Calculations on an In atom (bonded to 5 O; 3.61 Å from the defect) at an O vacancy (charge 0; the missing O was bonded to 2 In and 1 Ga; nearest metals In at 1.6 Å, Ga at 1.7 Å, In at 2.4 Å, Zn at 3.3 Å and In at 3.6 Å) in amorphous In-Ga-Zn oxide (In:Ga:Zn = 5:1:6) with LAK on r2SCAN geometries (remark: such values missed their lab check, which had only other elements; a learned potential made the glass; it may ionize in a larger cell) yield a C_Q(¹¹⁵In) of 293 MHz.
Calculations on an In atom (bonded to 6 O; 3.93 Å from the defect) at interstitial H (charge -1; as H on metal; nearest metals Ga at 1.6 Å, In at 2.3 Å, In at 3.0 Å, Ga at 3.4 Å and In at 3.5 Å) in a-In-Ga-O (cation ratio In:Ga = 3:1) with HSE06 on r2SCAN geometries (remark: such values missed their lab check, which had only other elements; a learned potential made the glass; usually not the lowest form at this charge; includes a lasting rearrangement of the glass) yield a C_Q(¹¹⁵In) of 212 MHz.
Calculations on an In atom (bonded to 5 O at 2.07 to 2.27 Å) in a-In-Ga-O (cation ratio In:Ga = 1:2) (quenched structure 7, no defects) with HSE06 on r2SCAN geometries (remark: such values missed their lab check, which had only other elements; a learned potential made the glass) yield a C_Q(¹¹⁵In) of 316 MHz.
With r²SCAN, we obtain for an In atom (bonded to 5 O; to 4 O without the defect; 2.58 Å from the defect) at interstitial H (charge -1; as a hydroxyl; nearest metals Zn at 2.5 Å, In at 2.6 Å, In at 2.9 Å, In at 2.9 Å and In at 3.0 Å) in amorphous In-Zn oxide (In:Zn = 5:1) (remark: such values missed their lab check, which had only other elements; a learned potential made the glass; it may ionize in a larger cell; metals trap two of the electrons, and in HSE06 such forms are almost never as stable as charge +1) a C_Q(¹¹⁵In) of 81 MHz and an electric-field-gradient (EFG) asymmetry η of 0.60.
With r²SCAN, we obtain for an In atom (neighbours O at 2.13, 2.17, 2.17 and 2.22 Å; H at 1.79 Å; nearest metal In at 3.25 Å; 1.79 Å from the defect) at an O vacancy holding one H (charge -1; as H on metal; the missing O was bonded to 2 In, 1 Ga and 1 Zn; nearest metals Ga at 2.1 Å, In at 2.1 Å, Zn at 2.5 Å, In at 2.5 Å and In at 3.6 Å) in amorphous 3:2:1 indium-gallium-zinc oxide (remark: such values missed their lab check, which had only other elements; a learned potential made the glass; metals trap two of the electrons, and in HSE06 such forms are almost never as stable as charge +1; includes a lasting rearrangement of the glass) a C_Q(¹¹⁵In) of 368 MHz and an electric-field-gradient (EFG) asymmetry η of 0.62.
Calculations on an In atom (bonded to 6 O; 2.75 Å from the defect) at an O vacancy (charge +2; the missing O was bonded to 3 In; nearest metals In at 2.3 Å, In at 2.5 Å, In at 2.8 Å, In at 3.0 Å and In at 3.1 Å) in amorphous In-Ga-Zn oxide (In:Ga:Zn = 4:1:1) with HSE06 on r2SCAN geometries (remark: such values missed their lab check, which had only other elements; a learned potential made the glass) yield a C_Q(¹¹⁵In) of -469 MHz.
With HSE06 on r2SCAN geometries, we obtain for an In atom (bonded to 6 O at 2.09 to 2.34 Å) in amorphous In-Ga-Zn oxide (In:Ga:Zn = 3:1:1) (defect-free, quenched sample 6) (remark: such values missed their lab check, which had only other elements; a learned potential made the glass; the sign means little, as η is near 1) a C_Q(¹¹⁵In) of 175 MHz.
With HSE06 on r2SCAN geometries, we obtain for an In atom (bonded to 5 O at 2.04 to 2.22 Å) in amorphous In-Zn oxide (In:Zn = 2:1) (defect-free, quenched sample 7) (remark: such values missed their lab check, which had only other elements; a learned potential made the glass) a C_Q(¹¹⁵In) of 187 MHz.
With HSE06 on r2SCAN geometries, we obtain for an In atom (bonded to 5 O at 2.07 to 2.17 Å) in amorphous 5:1:3 indium-gallium-zinc oxide (quenched structure 6, no defects) (remark: such values missed their lab check, which had only other elements; a learned potential made the glass) a C_Q(¹¹⁵In) of -224 MHz.
With HSE06 on r2SCAN geometries, we obtain for an In atom (bonded to 6 O; 2.54 Å from the defect) at an O vacancy holding two H (charge +2; as one H on metal and a hydroxyl; the missing O was bonded to 2 In and 2 Zn; nearest metals Zn at 1.9 Å, In at 2.4 Å, Zn at 2.7 Å, In at 2.7 Å and Zn at 3.1 Å) in a-In-Zn-O (cation ratio In:Zn = 1:2) (remark: such values missed their lab check, which had only other elements; a learned potential made the glass) a C_Q(¹¹⁵In) of -150 MHz.
With HSE06 on r2SCAN geometries, we obtain for an In atom (bonded to 5 O at 2.10 to 2.16 Å) in amorphous 1:1:2 indium-gallium-zinc oxide (quenched structure 7, no defects) (remark: such values missed their lab check, which had only other elements; a learned potential made the glass) a C_Q(¹¹⁵In) of 208 MHz.
Calculations on an In atom (bonded to 6 O; 3.24 Å from the defect) at interstitial H (charge +1; as a hydroxyl; nearest metals Zn at 2.5 Å, Zn at 2.5 Å, Zn at 2.6 Å, In at 2.7 Å and In at 3.2 Å) in amorphous 2:1:3 indium-gallium-zinc oxide with LAK on r2SCAN geometries (remark: such values missed their lab check, which had only other elements; a learned potential made the glass; includes a lasting rearrangement of the glass) yield a C_Q(¹¹⁵In) of 194 MHz.
Calculations on an In atom (neighbours O at 2.14, 2.15, 2.15, 2.32 and 2.55 Å; H at 1.74 Å; nearest metal Ga at 3.24 Å; 1.74 Å from the defect) at interstitial H (charge -1; as H on metal; nearest metals In at 1.7 Å, In at 2.7 Å, In at 2.9 Å, In at 3.3 Å and In at 3.4 Å) in a-In-Ga-O (cation ratio In:Ga = 2:1) with r²SCAN (remark: such values missed their lab check, which had only other elements; a learned potential made the glass; usually not the lowest form at this charge; includes a lasting rearrangement of the glass) yield a C_Q(¹¹⁵In) of -388 MHz and an electric-field-gradient (EFG) asymmetry η of 0.53.
With LAK on r2SCAN geometries, we obtain for an In atom (bonded to 4 O; 3.80 Å from the defect) at an O vacancy with one H 2.1 Å away (charge -1; as H on metal; the missing O was bonded to 3 In; the metals nearest to the vacant site are In at 1.8 Å, In at 2.1 Å, In at 2.5 Å, In at 3.7 Å and In at 3.7 Å) in amorphous 3:1:2 indium-gallium-zinc oxide (remark: such values missed their lab check, which had only other elements; a learned potential made the glass; the structure isn't a minimum in HSE06; it may ionize in a larger cell; metals trap two of the electrons, and in HSE06 such forms are almost never as stable as charge +1) a C_Q(¹¹⁵In) of 224 MHz.
Calculations on an In atom (bonded to 6 O at 2.02 to 2.44 Å) in amorphous 1:4:1 indium-gallium-zinc oxide (quenched structure 4, no defects) with r²SCAN (remark: such values missed their lab check, which had only other elements; a learned potential made the glass) yield a C_Q(¹¹⁵In) of -284 MHz and an electric-field-gradient (EFG) asymmetry η of 0.56.
With LAK on r2SCAN geometries, we obtain for an In atom (bonded to 5 O; 2.55 Å from the defect) (the higher in coupling of 2 such) at interstitial H (charge +1; as a hydroxyl; nearest metals In at 2.5 Å, In at 2.6 Å, In at 2.6 Å, In at 2.7 Å and In at 3.2 Å) in amorphous 10:1:1 indium-gallium-zinc oxide (remark: such values missed their lab check, which had only other elements; a learned potential made the glass; the sign means little, as η is near 1) a C_Q(¹¹⁵In) of 140 MHz.